Crystal	Symmetry	Case	Method	Remark	Result
amorphous In-Ga-Zn oxide (In:Ga:Zn = 3:1:2)	-	In atom (bonded to 6 O at 2.14 to 2.23 Å), defect-free, quenched sample 7	HSE06 on r²SCAN geometries	such values missed their lab check, which had only other elements; a learned potential made the glass; the sign means little, as η is near 1	QCC C_Q for In-115 -118 MHz
the reaction RhCl(PF3)2* → RhCl(PF3)* + PF3* on Rh(111) precovered with 6.4 CH3 per nm²	-	1.57 nm² cell	harmonic transition-state theory on optB88-vdW//rev-vdW-DF2	the same calculation in rev-vdW-DF2 missed its lab check on clean surfaces' barriers; the barrier may be too high, as the path starts above the reactants' lowest state; may be too fast, as any rise to the separated fragments isn't counted	log10 of the forward rate coefficient in s⁻¹ at 200 °C 3.2; log10 of the forward rate coefficient in s⁻¹ at 300 °C 4.8; log10 of the forward rate coefficient in s⁻¹ at 400 °C 6.0; log₁₀ of the reaction probability per gas-surface collision at 300 °C, without blocking by the layer 0.0
AlSb	F-43m	In on Al's site, neutral, 1e20 defects/cm³, 300 K, relaxation-time approximation	PBEsol (partly with r²SCAN force constants) + T-matrix and Boltzmann transport	the same calculation in r2SCAN missed its lab check	upper cutoff frequency for 50% of the cumulative phonon thermal conductivity 1.1 THz; phonon mean free path at 50% cumulative thermal conductivity 240 nm
non-crystalline In–Ga–Zn oxide with [In]:[Ga]:[Zn] = 1:2:1	-	H atom (neighbours Ga at 1.64 Å (which has 3 O), Zn at 1.86 Å (4 O); nearest O at 2.81 and 2.87 Å) at an O vacancy holding one H (charge +1; as H on metal; the missing O was bonded to 1 In, 1 Ga and 1 Zn; nearest metals Ga at 1.7 Å, Zn at 1.9 Å, In at 2.9 Å, Zn at 3.5 Å and Ga at 3.5 Å)	LAK on r²SCAN geometries	such values missed their lab check, which had only other elements; a learned potential made the glass; includes a lasting rearrangement of the glass	C_Q (e²qQ/h) of ²H 0.084 MHz; EFG tensor asymmetry 0.03
isolated Ir adatom on strained Co(0001) (in-plane ε_xx = ε_yy = −1.5%)	-	-	r²SCAN+rVV10	not checked against measurements	lowest-barrier direction's hop activation energy 0.037 eV
thermal ALD of RuAl on Al-terminated RuAl(100) from Ru(EtCp)2, then AlCl3, then H2	-	doses: 10 Pa for 2 s then 100 Pa for 10 s then 100 Pa for 10 s, with 5 s purges	a mean-field microkinetic model on rev-vdW-DF2 (worse than guessing on published processes)	this model missed its lab check; depends on steps whose barriers are unknown; the model has no sink for the precursor's carbon, so any that stays limits growth; no growth of RuAl; that may be false, as this functional puts deposition too far uphill	net number of Al atoms deposited per unit area per cycle at 100 °C 0.00 atoms/nm²; net number of Ru atoms deposited per unit area per cycle at 100 °C 0.00 atoms/nm²; net number of Al atoms deposited per unit area per cycle at 200 °C 0.00 atoms/nm²; net number of Ru atoms deposited per unit area per cycle at 200 °C 0.00 atoms/nm²; net number of Al atoms deposited per unit area per cycle at 400 °C 0.00 atoms/nm²; net number of Ru atoms deposited per unit area per cycle at 400 °C 0.00 atoms/nm²
polar orthorhombic ZrO2 (space group Pca2₁)	-	pinned to the (111) surface mesh of the polar phase at +1% biaxial strain, own lowest-energy film orientation	LDA	not checked against measurements	total energy relative to the ferroelectric orthorhombic (Pca2_1) film 0.0 meV per formula unit
a-InGaZnO4 (cooling rate 3 K/ps)	-	O atom (neighbours Ga at 1.78 Å (which has 4 O), Zn at 1.92 Å (4 O), Zn at 1.95 Å (5 O); 2.55 Å from the defect) at an O vacancy holding one H (charge -1; as H on metal; the missing O was bonded to 2 In, 1 Ga and 1 Zn; nearest metals Zn at 1.7 Å, Ga at 1.7 Å, In at 2.0 Å, In at 2.3 Å and Zn at 3.2 Å)	HSE06 ΔSCF on r²SCAN geometries	not checked against measurements; a learned potential made the glass; it may ionize in a larger cell; metals trap two of the electrons, and in HSE06 such forms are almost never as stable as charge +1; without the cell's charged background, about 0.2 eV higher per unit of positive charge	ΔE_B(O 1s) with respect to the pristine-film O average -0.59 eV
CH2CH(ads) on IrAl(110) with Al/Ir termination	-	-	r²SCAN+rVV10//rev-vdW-DF2	the same calculation in rev-vdW-DF2 missed its lab check	formation energy (reference species: CH4(g), H2(g)) 1.76 eV
reaction TiCp(NH)* → TiCpN* + H* on N/Ti-terminated TiN(100)	-	-	rev-vdW-DF2	this method missed its lab check; the barrier may be too low, as DFT didn't follow the whole path	forward barrier E_a,fwd, referenced to the adsorbed reactant 1.05 eV
gas-phase reaction [AgI]2 → 2 AgI	-	-	a collision-limit estimate on ωB97M-V//PBE0-D3(BJ)	not checked against measurements	maximum possible log10 k∞ at 200 °C, k∞ in s⁻¹ -4.2; maximum possible log10 k∞ at 300 °C, k∞ in s⁻¹ -0.5; maximum possible log10 k∞ at 400 °C, k∞ in s⁻¹ 2.1
β-Si3N4(0001) surface with 6.0 NH2 groups and 6.0 NH groups per nm²	-	etch step (*N)2(*NH)SiF + HF(g) → (*N)2SiF2···*NH2 (HF adding across the Si-N back bond (to *NH); biaxially strained by -4%), 1.38 nm² slab model	transition-state theory on HSE06-D3(BJ)//r²SCAN+rVV10 with a CCSD(T) cluster correction	r2SCAN+rVV10 missed its lab check on barriers; a lower path may exist	common logarithm of the rate in s⁻¹ per empty site for crossing the barrier from the gas at 1 Torr and 25 °C -18.1; common logarithm of the rate in s⁻¹ per empty site for crossing the barrier from the gas at 1 Torr and 250 °C -9.4; common logarithm of the rate in s⁻¹ per empty site for crossing the barrier from the gas at 1 Torr and 600 °C -4.7; log10(k/s⁻¹) for barrier crossing from the adsorbed state at 25 °C -15.0; log10(k/s⁻¹) for barrier crossing from the adsorbed state at 250 °C -3.5; log10(k/s⁻¹) for barrier crossing from the adsorbed state at 600 °C 2.6
amorphous HfO2 with 6.7 OH/nm²	-	reaction O-H* + Hf(NMe2)4 → O-Hf(NMe2)3* + HNMe2 (Hf(NMe2)4 = tetrakis(dimethylamido)hafnium) at a full inhibitor layer of hexafluoroacetylacetone (enol) (bound by Hhfac + OH* → C5HO2F6* + H2O; 2.5 per nm²), supercell area 1.19 nm², p_gas = 10 Pa	transition-state theory on r²SCAN+rVV10	not checked against measurements; a surface atom is drawn up, over an unknown barrier; an unconfirmed saddle; one patch of a glass that a learned potential made; with estimated vibrations	base-10 logarithm of the per-site net rate in s⁻¹ at 150 °C, assuming no competing reactions -23.0; base-10 logarithm of the per-site net rate in s⁻¹ at 250 °C, assuming no competing reactions -19.7; base-10 logarithm of the per-site net rate in s⁻¹ at 350 °C, assuming no competing reactions -17.3
cubic perovskite SrTiO3	-	W interstitial, chemical potentials referenced to the elemental phases	rev-vdW-DF2 with HSE06 band edges	a lower state may be missing; an unsure finite-size correction; not checked against measurements	defect formation energy at mid-gap 1.09 eV; thermodynamically stable charge state at E_F = E_VBM + E_g/2 6 e
RuH2(PF3)2* fragmentation step giving RuH2(PF3)* + PF3* on an Ru(0001) slab	-	-	rev-vdW-DF2	this method missed its lab check; a ligand is bound by another atom than usual; an earlier saddle may be higher	forward barrier E_a,fwd, referenced to the adsorbed reactant 0.45 eV
polar Pca2₁ HfO2 containing Fe on 18.8% of cation sites together with compensating O-site vacancies on 4.69% of O sites	-	unstressed, disorder represented by a single Hf26Fe6O61 quasirandom cell	r2SCAN	not checked against measurements	ε_∞ (mean) 4.99
NbSi2	P6222	randomly located silicon vacancy defects (V_Si), defect-to-lattice-site ratio 12.2:100, corresponding to 18% of the silicon positions	r²SCAN on PBEsol geometries	many defects may have changed form on relaxing; not fully relaxed	approx. Nb share of PDOS(E_F) 86 %; approx. Si share of PDOS(E_F) 14 %
single oxygen vacancy flanked by 2 N that substitute for 2 O, near the interface of amorphous HfO2 on amorphous In2O3	-	within non-crystalline In2O3, 1.3 Å from interface no. 1	HSE06	one site in one model	M_tot (spin) for charge state +4 0.00 μB
TiP-type HfAs	P63/mmc	r2SCAN structure	PBEsol + Boltzmann transport with a constant relaxation time	the same calculation in r2SCAN missed its lab check on Hall coefficients for a constant mean free path	normal Hall coefficient at 295 K (low field along a, negative for n-type conduction) -20.9 ×10⁻¹⁰ m³/C; normal Hall coefficient at 295 K in a weak magnetic field parallel to c (negative for n-type conduction) -10.5 ×10⁻¹⁰ m³/C; direction-averaged ordinary low-field Hall coefficient R_H at 295 K (negative for electrons) -17.4 ×10⁻¹⁰ m³/C
F_N in a stack of (010)-oriented m-HfO2 between (001)-oriented TiN electrodes	-	electrode surface layer at interface 1, local coordination 5×Ti, areal concentration 9.4×10¹³ cm⁻²	r2SCAN	one site in one model; not checked against measurements	formation energy with E_F at the electrode Fermi level, relative to F2 and N2 molecules -1.43 eV
the aqueous oxidation of the Ge-H bond of GeH(GeH3)2-H (a cluster model of germanium) by H2O2 with F⁻	-	3 further explicit waters, etchant at 1 mol/L, its parts already together, one-step oxidation	ωB97M-V/SMD//B3LYP-D4	this method missed its lab check; the change with temperature is unreliable; B3LYP-D4 and ωB97M-V disagree, so the saddle may be misplaced; probably too high, as this functional overestimates saddles with a long O-O bond; ωB97M-V's barriers for Ge and SiGe are far above those from measured etch rates	largest free energy barrier at 80 °C measured from the reactants or any preceding minimum 169.6 kJ/mol; log10(k_Eyring/s⁻¹) per bond at 80 °C with 1 mol/L pre-associated etchant -12.2
SiOCH, modeled as methylated amorphous SiO2 with 2.8 Si-CH3 and 1.4 OH per nm²	-	benzoic acid adsorbed, supercell area 1.45 nm², p_gas = 10 Pa	transition-state theory on ωB97M-V//r²SCAN+rVV10	not checked against measurements; one patch of a glass that a learned potential made; the slab may have a lower form	log10 of the equilibrium site occupancy (fraction of sites) by the intact molecule at 250 °C, neglecting reactions -5.9
an O vacancy near the interface of amorphous SiO2 on amorphous InGaZnO4 (model 2)	-	1.8 Å into the amorphous SiO2 from interface 1, total charge 0, reaction: Si-Si + HF → Si-F + H-Si	r²SCAN+rVV10 + transition-state theory with a kT/h prefactor	one path at one site in one model; may include a change elsewhere in the stack; not checked against measurements	log10 of the ZPE-corrected reverse rate constant in s⁻¹ at 125 °C -35.1; log10 of the ZPE-corrected reverse rate constant in s⁻¹ at 400 °C -15.2
the aqueous cleavage of the Si-O bond of Si(OH)3-OGe(OH)3 (a cluster model of SiGe's oxide) by HF2⁻	-	3 further explicit waters, etchant at 1 mol/L, associative path	r²SCAN-D4/SMD//B3LYP-D4	this method missed its lab check	largest free energy barrier at 25 °C measured from the reactants or any preceding minimum 44.5 kJ/mol; log10(k_Eyring/s⁻¹) per bond at 25 °C with 1 mol/L etchant 5.0
amorphous In-Ga-O with In:Ga = 1:2	-	O atom (bonded to 2 In and 1 Ga; 3.69 Å from the defect) at interstitial H (charge -1; as H on metal; nearest metals Ga at 1.5 Å, Ga at 2.2 Å, Ga at 2.8 Å, Ga at 3.1 Å and Ga at 3.7 Å)	r2SCAN	not checked against measurements; a learned potential made the glass; usually not the lowest form at this charge; includes a lasting rearrangement of the glass; without the cell's charged background, about 0.2 eV higher per unit of positive charge; with the core hole its sign may differ	initial-state ΔBE(O 1s) vs. the O mean in the defect-free film -0.74 eV; initial-state O 1s core-level binding energy shift relative to the same atom in the defect-free structure -0.15 eV
an isolated pair of neutral Sc and La atoms	-	lowest electronic state found, relative to the separate atoms	scalar-relativistic ωB97M-V	not checked against measurements	pair interaction energy at an interatomic distance of 0.3 Å 7559.4 eV; pair interaction energy at an interatomic distance of 0.35 Å 5106.6 eV; pair interaction energy at an interatomic distance of 0.4 Å 3600.1 eV; pair interaction energy at an interatomic distance of 0.45 Å 2623.5 eV; pair interaction energy at an interatomic distance of 0.5 Å 1922.9 eV; pair interaction energy at an interatomic distance of 0.6 Å 1054.5 eV
anatase TiO2	-	Cu dopant on a Ti site, charge 0, spin 3/2, about C2v symmetry, nucleus: Cu with 6 O at 1.96 to 2.02 Å, part of the defect and with the most spin	HSE06	transition-metal guests' couplings missed their lab check; a lower, rearranged state exists; much of the isotropic part may be the PAW potential's error; the orbital term is left out, and may be large	isotropic ⁶³Cu HFCC -198 MHz
ZnO with 25% cation-site Mg doping in the layered-hexagonal (h-BN-type) phase, layers held planar	-	unstressed, disorder represented by a single Zn36Mg12O48 quasirandom cell	HSE06 on r²SCAN+rVV10 geometries	this method missed its lab check	theoretical bandgap (counting any defect levels) 3.05 eV
wz-GaN:Zn,Hf with 4.17% Zn and 4.17% Hf as percentages of all cation sites	-	fully relaxed, single Ga44Zn2Hf2N48 SQS, single domain	r²SCAN+rVV10	not checked against measurements	piezoelectric constant e33 0.89 C m⁻²; piezoelectric constant e31 -0.45 C m⁻²; piezoelectric constant e15 -0.30 C m⁻²; e31,f -0.70 C m⁻²
shorted metal-ferroelectric-metal structure of Pca2_1 HfO2(111) with Mo-terminated MoN(0001) as top and bottom electrodes	-	single-domain film of 6 cation layers, sharp interfaces, MoN (NiAs structure) strained to the film lattice, P relative to cubic fluorite	r²SCAN+rVV10	not checked against measurements	second in-plane principal strain ε_2 of the electrode lattice-matched to the film (tension positive) -5.9 %; max. principal electrode strain for lattice matching to the film (tensile > 0) -3.4 %
hydrolysis of the Si–F bond of Si(OH)3-F in water	-	extra explicit H2O: 3, medium: pure water, mechanism: associative	ωB97M-V/C-PCM//B3LYP-D4	this method missed its lab check; the change with temperature is unreliable	log10 of the per-bond transition state theory rate in s⁻¹ at 80 °C in pure H2O -1.1; log10 of the per-bond transition state theory rate in s⁻¹ at 160 °C in pure H2O -0.3
the gas-phase reaction YCp3 → YCp2 + Cp	-	-	PBE0-D3(BJ)	-	shortest Y-C bond length to the leaving ligand in the reactant 2.656 Å; longest Y-C bond length to the leaving ligand in the reactant 2.710 Å; total Wiberg-Mayer bond order to the dissociating ligand 0.99; net Bader charge on the leaving group in the reactant -0.65 e; vertical bond dissociation energy, electronic energy only 436 kJ/mol